With DFT (r2SCAN), we obtain for TiNb11 (Cmmm) ([100] axis strained uniaxially by -1%) (remark: doubtful: the k-mesh, or the interpolation on it, may be too coarse) a shortest distance from Nb to its first shell of neighbours of 2.825 Å.

Calculations on SiO2 (P2_1/c) (-2.25% (100) biaxial strain) with non-SCC DFTB (tight binding) yield an energy relative to the unstrained cell of 1.506 meV/atom and a mean in-plane stress, positive in tension of -0.811 GPa.

With HSE06+D3(BJ), we obtain for C3Cl3BrN2S3 (P2_1/m) a computed smallest direct gap of 2.686 eV.

With hybrid DFT (HSE06), we obtain for La4MnPdN4 (Cmmm) a largest spin moment on one atom of 3.861 μB.

Calculations on Mn2IrCo2CuAl2 (P-4m2) (P-4m2-type order, 100% pairs of dissimilar atoms) with DFT (PBEsol) yield a magnetic moment of 1.00 μB per atom.

With PET-OMAD-S (machine-learned potential), we obtain for Hg3STe2 (P3m1) (at the lattice parameters of Cd3STe2) a bulk modulus of 48 GPa.

Calculations on CoFe3Ni4 (P4/mmm) with PET-OMat-S (machine-learned potential) yield a formation energy of -0.05 eV per atom.

With DFT (r2SCAN), we obtain for Pb3Ge12Si (R3m) a volume of 25.9 Å³ per atom.

With DFT (PBEsol), we obtain for NbCo2Pt (P4/mmm) a computed band gap of 0.00 eV.

With SG4, we obtain for La3Pt7Pd2 (R-3m) a density of states within about 0.4 eV of the Fermi level of 0.641 states/eV per atom.

With hybrid DFT (HSE06), we obtain for Ac2SeTeH2 (P-3m1) (on the lattice of Ac2SeTeF2) a computed smallest direct gap of 2.925 eV, a shear modulus (Hill average) of 37.30 GPa, a Young's modulus (Hill average) of 89.75 GPa, an elastic constant C11 of 104.5 GPa, an elastic constant C12 of 26.67 GPa and an elastic constant C13 of 25.21 GPa.

With DFT (PBEsol), we obtain for MgZnNa4Si2Se8 (Amm2) (under 2 GPa pressure) (remark: doubtful) a hole mass (harmonic mean over directions) of 0.942 m_e.

With DFT (r2SCAN), we obtain for Ru7Pt (Fmm2) (-2% uniaxial strain along [010]) a lattice constant a of 5.460 Å, a lattice constant b of 8.427 Å, a lattice constant c of 9.464 Å, a density of 13.77 g/cm³, a mean distance to the nearest neighbour of 2.618 Å and a shortest distance from Ru to its first shell of neighbours of 2.613 Å.

Calculations on BiCsSe2 (R-3m) with HISS yield a computed smallest direct gap of 2.297 eV.

Calculations on CBr2S4 (Pna2_1) with rVV10 (remark: without LO-TO splitting) yield a highest zone-center phonon of 990 cm⁻¹.

Calculations on C3H4I2O2 (P2_1/c) (under 1.5 GPa pressure) with rVV10 (remark: doubtful) yield an electron effective mass of 5.51 electron masses.